Computed values

Q: What does RPBE on r2SCAN geometries give for vacancy-mediated migration of nickel in Nb4N3 (I4/mmm, tetragonal) (Nb-site substitutional–vacancy pair, vacancy also on the Nb site) (remark: the same calculation in r2SCAN missed its lab check; a lower path may be missing)?
A: The E_a for diffusion at constant c_v is 2.73 eV.

Task: estimate the DFT (r2SCAN) result for vacancy-mediated migration of indium in ScAl (Pm-3m, cubic) (initial configuration In on Sc site plus V(Sc), ground-state pair has In shifted to the Al site) (remark: this method missed its lab check; the whole cell distorts, so it may depend on the cell's size; an upper bound).
Answer: E_a for diffusion at constant c_v 1.34 eV

Task: estimate the RPBE on r2SCAN geometries result for Na migration by the vacancy mechanism in Ru2Al3 (I4/mmm) (on Al's site, paired with a vacancy of Al) (remark: the same calculation in r2SCAN missed its lab check; an upper bound).
Answer: E_a for diffusion at constant c_v 0.91 eV

Task: estimate the RPBE on r2SCAN geometries result for vacancy-mediated migration of sodium in titanium carbide (Fm-3m, cubic) (Ti-site substitutional–vacancy pair, vacancy also on the Ti site) (remark: the same calculation in r2SCAN missed its lab check; a lower path may be missing).
Answer: E_a for diffusion at constant c_v 1.97 eV